First-principles data

* La6SiTe5 [C2/m]: r²SCAN+rVV10 formation energy -1.73 eV per atom